Simulation summary

| Compound | Space group | Method | Largest lasting magnetic moment of any d shell in the paramagnetic regime [Bohr magnetons] | Maximum short-time (τ = 0) d-shell moment [Bohr magnetons] | Quasi-particle mass in units of the bare band mass |
|---|---|---|---|---|---|
| tetragonal GeMo₄Si₂V | #140 | PBEsol+DMFT | 0.192 | 1.850 | 1.151 |